DFT results

- a-InGaZnO<sub>4</sub> (cooling rate 3 K/ps), O atom (bonded to 2 In and 2 Zn; 2.73 Å from the defect) at interstitial H (charge -1; as H on metal; nearest metals Zn at 1.6 Å, Zn at 1.8 Å, Ga at 3.0 Å, Zn at 3.4 Å and Zn at 3.4 Å): LAK on r2SCAN geometries (remark: such values missed their lab check; a learned potential made the glass; usually not the lowest form at this charge; includes a lasting rearrangement of the glass) ¹⁷O quadrupolar coupling constant C_Q 3.27 MHz
- amorphous InZnO_x (In/Zn = 1/2), O atom (bonded to 3 In and 1 Zn; 2.84 Å from the defect) at interstitial H (charge +1; as a hydroxyl; nearest metals Zn at 2.3 Å, Zn at 2.4 Å, In at 2.4 Å, Zn at 2.4 Å and In at 2.8 Å): r2SCAN meta-GGA (remark: such values missed their lab check; a learned potential made the glass) ¹⁷O quadrupolar coupling constant C_Q 2.49 MHz, quadrupole asymmetry parameter η 0.69
- amorphous In-Ga-Zn oxide (In:Ga:Zn = 3:1:2), O atom (bonded to 2 In and 1 Zn at 1.93 to 2.09 Å), defect-free, quenched sample 2: LAK on r2SCAN geometries (remark: such values missed their lab check; a learned potential made the glass) ¹⁷O quadrupolar coupling constant C_Q 4.76 MHz
- a-In–Ga–Zn–O with cation ratio In:Ga:Zn = 1:1:2, O atom (bonded to 1 In, 2 Ga and 1 Zn; to 1 In and 2 Ga without the defect; 3.32 Å from the defect) at an O vacancy (charge 0; the missing O was bonded to 1 In, 1 Ga and 2 Zn; nearest metals In at 1.5 Å, Zn at 2.2 Å, Zn at 2.3 Å, Ga at 2.7 Å and Zn at 3.5 Å): r2SCAN meta-GGA (remark: such values missed their lab check; a learned potential made the glass) ¹⁷O quadrupolar coupling constant C_Q 3.16 MHz, quadrupole asymmetry parameter η 0.72
- amorphous GaZnO_x (Ga/Zn = 1/2), O atom (bonded to 1 Ga and 3 Zn at 1.84 to 2.14 Å), defect-free quenched configuration #1: r2SCAN meta-GGA (remark: such values missed their lab check; a learned potential made the glass) ¹⁷O quadrupolar coupling constant C_Q 3.14 MHz, quadrupole asymmetry parameter η 0.31
- amorphous InGaO_x (In/Ga = 3/1), O atom (bonded to 2 In and 1 Ga; 2.99 Å from the defect) at interstitial H (charge -1; as H on metal; nearest metals In at 1.9 Å, In at 2.0 Å, Ga at 2.8 Å, Ga at 3.2 Å and In at 3.4 Å): LAK on r2SCAN geometries (remark: such values missed their lab check; a learned potential made the glass; usually not the lowest form at this charge) ¹⁷O quadrupolar coupling constant C_Q 5.16 MHz
- a-In–Ga–Zn–O with cation ratio In:Ga:Zn = 2:2:1, O atom (bonded to 1 In and 2 Ga at 1.82 to 2.34 Å), defect-free quenched configuration #7: r2SCAN with semicore states (remark: such values missed their lab check; a learned potential made the glass) ¹⁷O quadrupolar coupling constant C_Q -4.83 MHz
- amorphous In-Ga-Zn oxide (In:Ga:Zn = 1:3:6), O atom (neighbours Ga at 1.82 Å (which has 4 O), Ga at 1.88 Å (3 O), Zn at 1.94 Å (4 O); 2.79 Å from the defect) at an O vacancy holding one H (charge +1; as H on metal; the missing O was bonded to 2 Ga and 2 Zn; nearest metals Ga at 1.8 Å, Ga at 2.3 Å, Zn at 2.3 Å, Zn at 2.5 Å and Zn at 3.2 Å): LAK on r2SCAN geometries (remark: such values missed their lab check; a learned potential made the glass) ¹⁷O quadrupolar coupling constant C_Q 4.77 MHz, quadrupole asymmetry parameter η 0.65
- a-In–Ga–Zn–O with cation ratio In:Ga:Zn = 1:2:1, O atom (bonded to 1 In, 2 Ga and 1 Zn at 1.96 to 2.17 Å), defect-free quenched configuration #1: HSE06 on r2SCAN geometries (remark: such values missed their lab check; a learned potential made the glass) ¹⁷O quadrupolar coupling constant C_Q 1.76 MHz
- amorphous GaZnO_x (Ga/Zn = 1/5), O atom (bonded to 4 Zn; 3.84 Å from the defect) at an O vacancy (charge +2; the missing O was bonded to 4 Zn; nearest metals Zn at 2.3 Å, Zn at 2.7 Å, Zn at 2.8 Å, Zn at 3.4 Å and Zn at 3.7 Å): LAK on r2SCAN geometries (remark: such values missed their lab check; a learned potential made the glass) ¹⁷O quadrupolar coupling constant C_Q -2.83 MHz
- amorphous In-Ga oxide (In:Ga = 1:5), O atom (bonded to 3 Ga; 2.52 Å from the defect) at an O vacancy holding two H (charge +2; as one H on metal and a hydroxyl; the missing O was bonded to 3 Ga; nearest metals Ga at 2.0 Å, Ga at 2.2 Å, Ga at 2.6 Å, Ga at 3.2 Å and Ga at 3.4 Å): LAK on r2SCAN geometries (remark: such values missed their lab check; a learned potential made the glass) ¹⁷O quadrupolar coupling constant C_Q 5.39 MHz
- a-In–Ga–Zn–O with cation ratio In:Ga:Zn = 2:3:1, O atom (bonded to 2 In and 2 Ga at 1.85 to 2.31 Å), defect-free quenched configuration #1: LAK on r2SCAN geometries (remark: such values missed their lab check; a learned potential made the glass) ¹⁷O quadrupolar coupling constant C_Q -2.27 MHz